Computed values

Zr-for-Al substitution at the (211) twin boundary in θ-CuAl$_{2}$ (solute swapped for an Al atom 4.0 Å from the plane of the boundary, one per 0.74 nm² of boundary area) was studied in r²SCAN (remark: not checked against measurements), where its segregation energy relative to a substitutional site in bulk CuAl$_{2}$ (negative = favorable segregation) equals 0.05 eV.